{"compound": "PH3 adsorbed on Si-terminated Mo5Si3(110)", "method": "detailed balance with unit sticking on rev-vdW-DF2", "remark": "this method missed its lab check on binding energies", "log10 of the rate constant for desorption in s⁻¹ at 200 °C": 2.3, "log10 of the rate constant for desorption in s⁻¹ at 300 °C": 4.8, "log10 of the rate constant for desorption in s⁻¹ at 400 °C": 6.5}
{"compound": "AlClI2* on Al-terminated D0₂₃ (tI16) ZrAl3(110)", "method": "detailed balance with unit sticking on optB88-vdW//rev-vdW-DF2", "remark": "the same calculation in rev-vdW-DF2 missed its lab check on binding energies; some starts fell apart, so it may be short-lived", "log10 of the rate constant for desorption in s⁻¹ at 200 °C": -8.1, "log10 of the rate constant for desorption in s⁻¹ at 300 °C": -3.7, "log10 of the rate constant for desorption in s⁻¹ at 400 °C": -0.7}
{"compound": "AlH2(EtCp) adsorbed on Al-terminated NiAl(100)", "method": "detailed balance with unit sticking on rev-vdW-DF2", "remark": "this method missed its lab check on binding energies; an adsorbate's ring lies on the surface, and has nearly left its metal", "log10 of the rate constant for desorption in s⁻¹ at 200 °C": -16.7, "log10 of the rate constant for desorption in s⁻¹ at 300 °C": -10.1, "log10 of the rate constant for desorption in s⁻¹ at 400 °C": -5.6}
{"compound": "SiHI3 adsorbed on the Si-terminated HfSi(210) surface (b < c < a)", "method": "detailed balance with unit sticking on rev-vdW-DF2", "remark": "this method missed its lab check on binding energies; an adsorbate has partly split; some starts fell apart, so it may be short-lived", "log10 of the rate constant for desorption in s⁻¹ at 200 °C": -9.2, "log10 of the rate constant for desorption in s⁻¹ at 300 °C": -4.6, "log10 of the rate constant for desorption in s⁻¹ at 400 °C": -1.5}
{"compound": "H2O adsorbed on Si/Ti-terminated Ti5Si3(0001)", "method": "detailed balance with unit sticking on r²SCAN+rVV10//rev-vdW-DF2", "remark": "the same calculation in rev-vdW-DF2 missed its lab check on binding energies; run without spin, with rev-vdW-DF2's change with spin added; the program warned about an electronic state", "log10 of the rate constant for desorption in s⁻¹ at 200 °C": 5.0, "log10 of the rate constant for desorption in s⁻¹ at 300 °C": 6.7, "log10 of the rate constant for desorption in s⁻¹ at 400 °C": 7.8}
{"compound": "Ir(C2H4)2Cp adsorbed on Ir(211)", "method": "detailed balance with unit sticking on r²SCAN+rVV10//rev-vdW-DF2", "remark": "the same calculation in rev-vdW-DF2 missed its lab check on binding energies; an adsorbate's ring lies on the surface, and has nearly left its metal; some starts fell apart, so it may be short-lived", "log10 of the rate constant for desorption in s⁻¹ at 200 °C": -42.2, "log10 of the rate constant for desorption in s⁻¹ at 300 °C": -31.5, "log10 of the rate constant for desorption in s⁻¹ at 400 °C": -24.1}
{"compound": "CH3CH(CH3)NCHCH3 on the θ-CuAl2(101) surface terminated by Al and Cu", "method": "detailed balance with unit sticking on rev-vdW-DF2", "remark": "this method missed its lab check on binding energies", "log10 of the rate constant for desorption in s⁻¹ at 200 °C": 5.5, "log10 of the rate constant for desorption in s⁻¹ at 300 °C": 7.8, "log10 of the rate constant for desorption in s⁻¹ at 400 °C": 9.3}
{"compound": "EtCpH adsorbed on Al-terminated Ni2Al3(10-11)", "system": "EtCpH: 1-ethylcyclopentadiene", "method": "detailed balance with unit sticking on RPBE//rev-vdW-DF2", "remark": "the same calculation in rev-vdW-DF2 missed its lab check on binding energies", "log10 of the rate constant for desorption in s⁻¹ at 200 °C": 11.3, "log10 of the rate constant for desorption in s⁻¹ at 300 °C": 12.6, "log10 of the rate constant for desorption in s⁻¹ at 400 °C": 13.5}
{"compound": "C(CH2)CHCHCHCH ring adsorbed on Hf/N-terminated HfN(100)", "method": "detailed balance with unit sticking on RPBE//rev-vdW-DF2", "remark": "the same calculation in rev-vdW-DF2 missed its lab check on binding energies", "log10 of the rate constant for desorption in s⁻¹ at 200 °C": -3.4, "log10 of the rate constant for desorption in s⁻¹ at 300 °C": 0.2, "log10 of the rate constant for desorption in s⁻¹ at 400 °C": 2.7}
{"compound": "SiFI3 adsorbate on the Co/Si-terminated CoSi2(110) facet", "method": "detailed balance with unit sticking on rev-vdW-DF2", "remark": "this method missed its lab check on binding energies", "log10 of the rate constant for desorption in s⁻¹ at 200 °C": 6.9, "log10 of the rate constant for desorption in s⁻¹ at 300 °C": 8.6, "log10 of the rate constant for desorption in s⁻¹ at 400 °C": 9.8}
{"compound": "HCN on Pt(111)", "method": "detailed balance with unit sticking on r²SCAN+rVV10//rev-vdW-DF2", "remark": "the same calculation in rev-vdW-DF2 missed its lab check on binding energies", "log10 of the rate constant for desorption in s⁻¹ at 200 °C": 2.6, "log10 of the rate constant for desorption in s⁻¹ at 300 °C": 5.0, "log10 of the rate constant for desorption in s⁻¹ at 400 °C": 6.7}
{"compound": "AlH2(N(CH3)2) adsorbed on Al/Cu-terminated η2-CuAl(001) (axes b < c < a)", "method": "detailed balance with unit sticking on optB88-vdW//rev-vdW-DF2", "remark": "the same calculation in rev-vdW-DF2 missed its lab check on binding energies", "log10 of the rate constant for desorption in s⁻¹ at 200 °C": -8.9, "log10 of the rate constant for desorption in s⁻¹ at 300 °C": -4.2, "log10 of the rate constant for desorption in s⁻¹ at 400 °C": -0.9}